Computed values

HSE06 hybrid DFT predicts that CuNiMn (I4mm, #107) has a magnetic moment of 1.63 μB/atom.